Computed values

DFT-r2SCAN predicts that Ge in Fd-3m (under a constant hydrostatic pressure of 4 GPa, in tension along [100], other stresses relaxed, stress and strain counted from the hydrostatic state) has a true stress at 1% tensile strain of 1.14 GPa, a true stress at 2.5% tensile strain of 2.82 GPa, a true stress at 5% tensile strain of 5.75 GPa, a true stress at 7.5% tensile strain of 8.63 GPa, a true stress at 10% tensile strain of 11.3 GPa and a true stress at 12.5% tensile strain of 13.9 GPa.
RPBE predicts that MoSi2 in I4/mmm (C11b structure, in tension along [001], other stresses relaxed) has a true stress at 1% tensile strain of 4.34 GPa, a true stress at 2.5% tensile strain of 10.2 GPa, a true stress at 5% tensile strain of 18.1 GPa and a true stress at 7.5% tensile strain of 23.8 GPa.